DFT results

formula  symmetry  case  functional  remark  result  measured
GaInO3  R-3, rhombohedral  under biaxial strain of +3.6% in the (0001) plane, other dimensions fixed  HSE06@PBE  -  calculated band gap 2.27 eV  unstrained GaInO3 (β-Ga2O3 type, C2/m): band gap = 3.3 eV (approximate)
ZnGeHf2P4  I-4, tetragonal  -  DFT (PBE)  -  average volume per atom 23.7 Å^3/atom  -
SnHfSrBaO6  P42/m, tetragonal  -  DFT (PBEsol)  doubtful: it includes the strain energy of another functional's geometry  ΔE relative to the I-4 configuration 1.522 meV/atom  -
rock-salt NbC  Fm-3m  at 3 GPa  WC  -  mean density of states in a window of roughly ±0.2 eV centred on EF 0.357 states/eV per atom; avg. Fermi velocity vF 8.251 10⁵ m/s  -